Calculated properties

gaseous BCl2(OSiH3), name: dichloro(siloxy)borane | G0W0@ωB97X-D3(BJ)//ωB97X-D3(BJ) | binding energy of occupied level 1, counted from the highest, with levels of like energy grouped: 11.8 eV | binding energy of occupied level 2, counted from the highest, with levels of like energy grouped: 12.2 eV | binding energy of occupied level 3, counted from the highest, with levels of like energy grouped: 12.4 eV | binding energy of occupied level 4, counted from the highest, with levels of like energy grouped: 12.6 eV | binding energy of occupied level 5, counted from the highest, with levels of like energy grouped: 12.7 eV | binding energy of occupied level 6, counted from the highest, with levels of like energy grouped: 13.3 eV
fluorine-terminated (0001) surface of α-quartz SiO₂ (9.7 F atoms per nm²), etch step (*O)2SiF2 + HF(g) + H2O(g) → (*O)SiF3 + *OH + H2O(g) (HF breaking the Si-O back bond, with H2O as the proton's relay), simulation cell of 1.44 nm² | HSE06-D3(BJ)//r²SCAN+rVV10 with a ωB97M-V cluster correction (remark: r2SCAN+rVV10 missed its lab check on barriers; a barrierless path may exist; the saddle may be that of another motion) | activation energy from the adsorbed state: 0.88 eV | TS energy relative to isolated reactants: 0.15 eV | E_a,rev (from adsorbed products): 0.66 eV